First-principles data

DFT (PBEsol) predicts that CaPbHgO2Cl2 in Cm has a Debye characteristic temperature from elastic data of 201.8 K.
vdW-DF-cx predicts that YB6 in Pm-3m, No. 221 has a density of states within about 0.2 eV of the Fermi energy of 0.122 states/eV per atom.
r2SCAN meta-GGA gives Ag5PO4Se in P4/nmm, No. 129 a unit-cell parameter a of 6.869 Å, a lattice parameter c of 7.283 Å, a density of 6.893 g/cm3 and a mean distance to the closest neighbouring atom of 2.020 Å.
HSE06 hybrid DFT predicts that Li5NBr2 in Immm (+3% biaxial strain in the (001) plane) has a distance from lithium to the furthest atom in its first coordination sphere of 2.000 Å and a lattice strain Δd/d_0 of the (001) planes of -1.386 %.
HSE06+D3 predicts that HfOI2 in R3m (at 1.5 GPa) has a computed bandgap energy of 1.86 eV.
HSE06 hybrid DFT gives Zr3MoSe6 in R-3 a maximum spin magnetic moment on a single atom of 1.755 μB.
TASK predicts that Sn2Pb2SSe3 in P3m1, No. 156 has a conduction-band effective mass of 0.30 mₑ.
HSE06 hybrid DFT predicts that WPd4 in I4/m, No. 87 (remark: doubtful: it includes the strain energy of another functional's geometry) has a formation energy from the elements of -0.14 eV per atom.
DFT (PBEsol) predicts that CsRbPtH4 in I-4m2, No. 119 has a conduction-band effective mass of 0.66 mₑ.
OFR2 predicts that Hf2CrIr in P4/mmm, No. 123 has a density of states within about 0.2 eV of the Fermi energy of 0.646 states/eV per atom, an average Fermi velocity of 3.448 10⁵ m/s, a spin polarisation in the vicinity of the Fermi level of -57.91 % and a maximum spin magnetic moment on a single atom of 1.302 μB.
MACE-MPA-0+D3(BJ) (machine-learned potential) gives Cu4Sb4Se3STe4 in Pm, No. 6 (-1% biaxial strain in the (001) plane) a cell volume per atom of 24.2 Å^3/atom.
HSE06 hybrid DFT predicts that Nb has a computed bandgap energy of 0.00 eV. Experiment gives it a band gap of 0 eV (a metal, no gap).
r2SCAN meta-GGA gives NaZr2Cl6 in P-31m, No. 162 (on the lattice of NaTi2Cl6) a mean distance to the closest neighbouring atom of 2.581 Å and an average nearest-neighbor distance at the 6-coordinate Zr site of 2.571 Å.
r2SCAN meta-GGA predicts that ScNiAl2 in Cmcm, No. 63 (+3.6% uniaxial strain along [100]) has a distance from nickel to the furthest atom in its first coordination sphere of 2.976 Å and a mean transverse strain ε_trans of -1.121 %.
DFT-LDA gives TaSi5CGe5 in P3m1, No. 156 (remark: doubtful: it includes the strain energy of another functional's geometry) a formation energy from the elements of 0.42 eV per atom.
BLYP predicts that Ag2CuSiTe4 in I-42m, No. 121 has a density of states within about 0.2 eV of the Fermi energy of 0.517 states/eV per atom.
rev-vdW-DF2 predicts that CdN6 in P2_1/c, No. 14 has a formation energy from the elements of 0.42 eV per atom. In experiments on CdN6 (Pbca), the formation enthalpy is 107.8 kcal/mol (298 K).
DFT (PBEsol) gives Co2Ge in Pnma (spins ferromagnetic) a formation energy from the elements of -0.21 eV per atom.
DFT (PBEsol) gives Na2AgBiS4 in P-42c, No. 112 (P-4 order with 67% unlike pairs) (remark: doubtful: the gap is so narrow that the bands may be crossed or inverted) a computed bandgap energy of 0.07 eV.
DFT (PBEsol) predicts that ZnH12TeO9 in R3 has an elastic stiffness c33 of 62.49 GPa, an elastic stiffness c44 of 10.52 GPa, a Voigt-Reuss-Hill Poisson ratio ν_VRH of 0.321, a v_L (polycrystal) of 4.722 km s⁻¹, an isotropic aggregate V_S of 2.425 km s⁻¹ and a Debye characteristic temperature from elastic data of 395.9 K.
r2SCAN-L gives CuSnSb in P3m1 a formation energy from the elements of 0.11 eV per atom.
DFT (PBEsol) predicts that RbMgCuTe2 in I-4m2, No. 119 (+3% uniaxial strain along [110], other dimensions held) has an elastic strain energy of 3.086 meV per atom and a tension-positive uniaxial stress of 1.150 GPa.
vdW-DF3-opt1 predicts that Ca2ZnNSb in P2_1/m, No. 11 has a computed smallest direct gap of 0.737 eV.
DFT-LDA gives Hf2SnS2Se4 in P3m1 (at 2 GPa) (remark: doubtful: the gap is so narrow that the bands may be inverted) a direction-averaged hole mass m_h (harmonic mean) of 0.247 mₑ.
HSE06 hybrid DFT gives RbAu2PSe4 in I222, No. 23 (+1.5% biaxial strain in the (001) plane) a computed bandgap energy of 2.21 eV.
G0W0+BSE gives Cd2BiSbO6 in R-3, No. 148 (on the lattice of Zn2BiSbO6) a reflectance R at λ = 589 nm of 15.74 % and a RI at 589 nm of 2.315.
PET-OMAD-S (machine-learned potential) gives MgSnS2 in P4/nmm, No. 129 (remark: doubtful: it relaxed to a cell whose proportions differ from the given one's by over 8%; without LO-TO splitting) a highest optical phonon frequency at Γ of 368 cm-1.
mBEEF gives RhCo3Ni2Al6 in I4/mmm, No. 139 (remark: doubtful: it includes the strain energy of another functional's geometry) a formation energy from the elements of -0.83 eV per atom.
HSE06 hybrid DFT predicts that KInP2S7 in C2, No. 5 (at 0.5 GPa) has a conduction-band effective mass of 1.43 mₑ.
DFT (PBEsol) predicts that Ni3P2 in P-4m2 has a lowest zone-center optical phonon frequency (negative if imaginary) of 121.5 cm-1.
DFT (PBEsol) predicts that CeSF in P4/nmm, No. 129 (+1.5% biaxial strain in the (001) plane, other dimensions held) has a density of states within about 0.2 eV of the Fermi energy of 2.488 states/eV per atom, a spin polarisation in the vicinity of the Fermi level of 96.27 %, a maximum spin magnetic moment on a single atom of 0.888 μB, an elastic strain energy of 4.942 meV per atom and an average in-plane normal stress (+ tensile, − compressive) of 3.130 GPa.
DFT (PBEsol) gives Ba2IrPdO6 in Fm-3m, No. 225 (on the lattice of Ba2IrNiO6) (remark: doubtful: the cells may be in different spin or electronic states, so their differences needn't come from the stated change) a density of states within about 0.2 eV of the Fermi energy of 1.177 states/eV per atom, an isotropic shear modulus μ (Hill approximation) of 45.90 GPa, a modulus of elasticity (Hill average) of 127.2 GPa, an elastic stiffness c11 of 240.3 GPa, an elastic stiffness c12 of 157.8 GPa and an elastic stiffness c44 of 49.26 GPa.